Simulation summary

PET-MAD (a learned potential) predicts that S migration along O–Si⁴⁺–O at the Si(001)/SiO$_{2}$ interface (model A, site 30, Si–O–Si angles 161° and 154°) has an E$_{form}$ vs. the atom in crystalline Si of 2.16 eV and a hopping barrier of 1.41 eV.
PET-MAD (a learned potential) predicts that a Σ7 twist (0001) grain boundary in Ru with its roomy atom taken out and its tight atom taken out, in a 3-fold cell has a segregation energy normalized by the number of defects of -0.549 eV, an interfacial energy of the grain boundary of 1.48 J/m^2 and a volume expansion per unit boundary area of 0.270 Å.